DFT results

spin-polarised G0W0 from HSE06 gives rhombohedral Ni3BBrO8 [R-3m] (start: HSE06) a separation between the conduction band edge and the lowest unoccupied d level in G₀W₀ starting from HSE06 of 1.70 eV.
spin-polarised G0W0 from HSE06 gives monoclinic MoFeY2O6 [P21/c] (start: HSE06) a separation between the conduction band edge and the lowest unoccupied d level in G₀W₀ starting from HSE06 of 0.00 eV.
spin-polarised G0W0 from HSE06 gives trigonal FeVB2O6 [P312] a separation between the conduction band edge and the lowest unoccupied d level in G₀W₀ starting from HSE06 of 0.00 eV.
spin-polarised G0W0 from HSE06 gives rhombohedral Ni3CdXeO8 [R-3m] (start: HSE06) a separation between the conduction band edge and the lowest unoccupied d level in G₀W₀ starting from HSE06 of 2.24 eV.
spin-polarised G0W0 from HSE06 predicts that tetragonal MnF3 [I41/a] (start: HSE06) has a separation between the conduction band edge and the lowest unoccupied d level in G₀W₀ starting from HSE06 of 0.00 eV.
spin-polarised G0W0 from HSE06 gives tetragonal Al2CuO4 [I41/amd] a separation between the conduction band edge and the lowest unoccupied d level in G₀W₀ starting from HSE06 of 0.00 eV.
spin-polarised G0W0 from HSE06 gives Li4NbO5 [P-1] (start: HSE06) a separation between the conduction band edge and the lowest unoccupied d level in G₀W₀ starting from HSE06 of 3.66 eV.
spin-polarised G0W0 from HSE06 gives rhombohedral NiSbO3 [R-3] (start: HSE06) a separation between the conduction band edge and the lowest unoccupied d level in G₀W₀ starting from HSE06 of 2.33 eV.
spin-polarised G0W0 from HSE06 gives infinite-layer CuCaO2 a separation between the conduction band edge and the lowest unoccupied d level in G₀W₀ starting from HSE06 of 0.25 eV.